## ZrSeTe (I2_12_12_1, No. 24)
DFT-LDA results
theoretical band-gap energy: 1.05 eV

## PdNb2S6 (C2/m, No. 12), ε_[010] = -2%, uniaxial
r2SCAN+rVV10 results
theoretical band-gap energy: 0.00 eV